First-principles data

HISS run on Ni₃Ge₂ (R-3m, #166), (0001) surface plane, slab thickness = 6.1 Å finished: work function φ = 4.79 eV
r2SCAN+SOC run on HfTa₆Mo₂ (C2/m, #12), (001) surface plane, slab thickness = 9.4 Å finished: work function φ = 3.80 eV
PBEsol run on HfZrCTe (P-3m1, #164), (11-20) surface plane, slab thickness = 5.2 Å finished: work function φ = 3.94 eV
HSE06 run on FePtNi, (100) film, about 8 Å thick (on the ordered crystal's own axes), with Pd for the outermost Fe finished: work function φ = 4.82 eV
r2SCAN+SOC run on IrRh₂ (I4₁/amd, #141), (001) surface plane, slab thickness = 17.1 Å finished: work function φ = 5.37 eV
r2SCAN run on Ca₃NiAl₃Si₂ (P-62m, #189), (10-10) surface plane, slab thickness = 5.9 Å finished: work function φ = 3.36 eV
r2SCAN+rVV10 run on ZrCoNiZn (F-43m, #216), (110) surface plane, slab thickness = 6.3 Å finished: work function φ = 4.23 eV
rev-vdW-DF2 run on VWRu, thin (100)-oriented layer, ≈8 Å thick, Ru → Os substitution at the outermost Ru sites finished: work function φ = 4.36 eV
HISS run on FePd₂Cu (I4/mmm, #139), (100) surface plane, slab thickness = 3.9 Å (remark: doubtful) finished: work function φ = 4.71 eV
PBEsol run on SrRu₂Ge₂ (I4/mmm, #139), (100) surface plane, slab thickness = 6.4 Å finished: work function φ = 3.95 eV
PBEsol run on ordered Ba₀.₇₅Sr₀.₂₅ (Cmcm, #63), (001) surface plane, slab thickness = 10.3 Å finished: work function φ = 2.49 eV
MS-PBEl run on AgSO₄ (I-4, #82), (100) surface plane, slab thickness = 8.8 Å finished: work function φ = 7.11 eV
PBEsol run on Au₅Cu₄Ge (P4/mmm, #123), (101) surface plane, slab thickness = 6.1 Å finished: work function φ = 4.70 eV
r2SCAN run on CaYPt₂ (Fm-3m, #225), (110) surface plane, slab thickness = 12.1 Å finished: work function φ = 3.01 eV
HSE06 run on La2AsSe (P4/mmm), (110) surface, 9.1 Å film (remark: doubtful) finished: work function φ = 2.71 eV
r2SCAN run on Sr₂Sn₂Bi (Cmmm, #65), (110) surface plane, slab thickness = 8.7 Å finished: work function φ = 3.25 eV
r2SCAN run on Mn₂Fe₃Ni₂ (C2/m, #12), (100) surface plane, slab thickness = 9.9 Å (remark: not the ground state; doubtful) finished: work function φ = 4.38 eV
HSE06 run on CrNi₅Zn₄ (P4/mmm, #123), (110) surface plane, slab thickness = 3.6 Å finished: work function φ = 4.41 eV
r2SCAN run on PtPd (P-6m2, #187), (11-20) surface plane, slab thickness = 9.5 Å finished: work function φ = 5.09 eV
r2SCAN run on Ca₅Ag₄Zn (P4/mmm, #123), (101) surface plane, slab thickness = 3.6 Å finished: work function φ = 3.07 eV
r2SCAN+SOC run on AuCu₈ (I4/mmm, #139), (100) surface plane, slab thickness = 11.6 Å finished: work function φ = 4.34 eV
LDA run on Ti₃Sb (Pm-3m, #221), (111) surface plane, slab thickness = 4.7 Å finished: work function φ = 4.34 eV
mBEEF run on HfTiMoPd (P4mm, #99), (110) surface plane, slab thickness = 9.1 Å finished: work function φ = 4.23 eV
BEEF-vdW run on TiAl₂ (P6₃/mmc, #194), (10-10) surface plane, slab thickness = 4.4 Å finished: work function φ = 4.27 eV